First-principles data

collision-limit rate theory on ωB97M-V//ωB97X-D3(BJ) predicts that Hf(OH)2F2 + H2O → Hf(OH)3F + HF (gas-phase protonolysis) (remark: this method missed its lab check on rates; no saddle was found, and the real rate may be far lower) has a log10 per-collision reaction probability (upper bound, 100 °C, high-pressure limit) of -6.9, a log10 per-collision reaction probability (upper bound, 200 °C, high-pressure limit) of -5.4, a log10 per-collision reaction probability (upper bound, 300 °C, high-pressure limit) of -4.4 and a log10 per-collision reaction probability (upper bound, 400 °C, high-pressure limit) of -3.7.